First-principles data

compound	system	functional	remark	log10 of the surface reaction rate constant relative to the adsorbed state, k in s⁻¹, T = 250 °C
bare Mo(110) surface	reaction Ru(EtCp)2 → Ru(EtCp)* + EtCp* (Ru(EtCp)2 = bis(ethylcyclopentadienyl)ruthenium) at a full inhibitor layer of acetic acid (bound by AcOH → C2H3O* + O* + ½ H2; 3.9 per nm²), 1.54 nm² supercell, gas pressure 10 Pa	transition-state theory on optB88-vdW//r2SCAN+rVV10	not checked against measurements; from a constrained structure, not a true saddle; the top may be a constrained point on the way into the layer; with estimated vibrations	-9.8